r²SCAN+rVV10 run on one He atom on free-standing monolayer 1H-MoS2 with two S vacancies, one in each face and as close as they can be, at the transition state for permeation (remark: bonds of the sheet break open) finished: distance from the sheet's mid-plane = 0.01 Å, lateral distance from the defect's centre = 1.23 Å, Bader charge of He = -0.13 e, shortest distance from the guest He to the sheet's Mo = 1.77 Å, widening of the opening (mean in-plane move of the nearest atoms away from the guest) = 0.33 Å, largest displacement of an atom of the sheet = 0.39 Å
transition-state theory on rev-vdW-DF2//r²SCAN+rVV10 run on NH2/NH-terminated amorphous Si3N4 (4.3 NH2/nm², 4.3 NH/nm²), reaction GeH4 → GeH3* + H* (with the H going to the surface's N, opening one of the surface's Si-N bonds), 1.16 nm² surface unit cell, gas-phase pressure of 10 Pa (remark: this method missed its lab check on sticking probabilities; its edge-sharing tetrahedra may be unusually reactive; one patch of a glass that a learned potential made; the slab has a lower form) finished: Arrhenius activation energy of the reaction from the adsorbed state (250 °C) = 0.98 eV, log10 of the rate constant of the reaction from the adsorbed state in s⁻¹ (250 °C) = 2.7, log10 of the reverse rate constant in s⁻¹ (250 °C) = 6.8, log10 of the forward rate per site in s⁻¹, ignoring the reverse reaction (250 °C) = -5.6
PBEsol ΔSCF on r²SCAN+rVV10 geometries run on (101) face of alpha-cristobalite SiO2 carrying 4.9 hydroxyls per square nanometre as single silanols, Cl atom (in Cl3HMoS; bonded to Mo; one of 3 alike) of the adsorbed product of the step O-MoCl4* + H2S → O-MoCl3(SH)* + HCl (earlier: MoCl5 binds at O-H and loses Cl as HCl), adsorbed at a surface density of 0.61 × 10¹⁴ per cm² (remark: not checked against measurements; the product may have lower forms) finished: core-level Cl 2p3/2 binding-energy shift (relative to Cl bonded to H in gaseous HCl) = -2.53 eV
DFT-HSE06 run on sinoite (disilicon dinitride oxide), Ge_Si, charge -1, spin 1/2, about C1 symmetry, nucleus: N with 2 Si at 1.70 Å and 1 Ge at 1.93 Å, 1.93 Å from the atom with the most spin (remark: this charge is never the stable one) finished: principal ¹⁴N hyperfine value (smallest in size) = 11.0 MHz, principal ¹⁴N hyperfine value (middle in size) = 11.1 MHz, principal ¹⁴N hyperfine value (largest in size) = 14.0 MHz, core-polarization part of the isotropic ¹⁴N hyperfine coupling = -0.51 MHz
transition-state theory on rev-vdW-DF2//r²SCAN+rVV10 run on bare TiN(100) surface, reaction MoCp2H2 → MoH2(C5H5)* + C5H5* (MoCp2H2 = bis(cyclopentadienyl)dihydridomolybdenum) at a full inhibitor layer of acetylacetone (enol) (bound by Hacac → C5H7O2* + ½ H2; 3.4 per nm²), less one molecule per cell,, 1.78 nm² surface unit cell, gas-phase pressure of 10 Pa (remark: not checked against measurements; a structure isn't fully relaxed; from a constrained structure, not a true saddle; its electronic state is in doubt; with estimated vibrations) finished: Arrhenius activation energy of the reaction from the adsorbed state (250 °C) = 3.83 eV, log10 of the rate constant of the reaction from the adsorbed state in s⁻¹ (250 °C) = -24.6, log10 of the reaction probability per collision (250 °C) = -38.5
r²SCAN+rVV10 run on interstitial F at the coincidence interface of C54 TiSi2(001) with two sheets of graphene, most stable interstitial site, one solute atom per 0.59 nm², matched at 1:4 surface cells, rotated by 0.1°, graphene strained by -2.8% and -3.4%, with a the shortest axis and c the longest (remark: not checked against measurements; an idealized interface, with no sites tried inside the graphene) finished: segregation energy from an interstitial site in bulk TiSi2 (negative if bound) = -3.63 eV
r²SCAN (VASP) run on cubic silicon (Fd-3m), Bi_Si at the ISF on the (111) plane, q = 0, impurity together with the carrier it contributes, as at high dopant concentration finished: Bader charge of Bi (on the site nearest the fault plane) = -0.2 e, shortest Bi-Si distance (on the site nearest the fault plane) = 2.635 Å, displacement of Bi off its site (on the site nearest the fault plane) = 0.01 Å, Bader charge of Bi (far from the fault) = -0.2 e, shortest Bi-Si distance (far from the fault) = 2.628 Å, displacement of Bi off its site (far from the fault) = 0.00 Å
PBEsol on rescaled r²SCAN geometries run on cubic iridium (Fm-3m), free-standing (111) slab, 3.11 nm thick,, 14 layers of atoms, upper face decorated with ordered hydrogen adatoms (7.8 nm⁻²), J ∥ [10-1], T = 300 K (remark: not checked against measurements) finished: ballistic conductance per width (Fermi level shifted by -0.2 eV) = 58.5 G₀/nm, ballistic conductance per width (Fermi level shifted by -0.1 eV) = 58.3 G₀/nm, ballistic conductance per width (Fermi level shifted by +0.1 eV) = 60.2 G₀/nm, ballistic conductance per width (Fermi level shifted by +0.2 eV) = 58.6 G₀/nm